DFT results

MACE-MPA-0 (machine-learned potential) predicts that Ni3B (I-42m) has a wavenumber of the lowest-lying optical phonon at the Brillouin zone centre (negative if imaginary) of -57.08 1/cm. DFT-r2SCAN predicts that Mn<sub>4</sub>Pd<sub>8</sub>MgZnBi<sub>2</sub> (C2/m) has a wavenumber of the lowest-lying optical phonon at the Brillouin zone centre (negative if imaginary) of 43.77 1/cm. mBJ gives Rb<sub>2</sub>LaInO<sub>4</sub> (P2/m) (with the lattice vectors of Rb<sub>2</sub>LaYO<sub>4</sub>) an electron effective mass of 0.47 m₀. MEAM (force field) predicts that VNi7 (Fm-3m) (+2% biaxial strain in the (001) plane) has an elastic strain energy of 7.425 meV per atom and an average in-plane stress (tensile positive) of 5.338 GPa.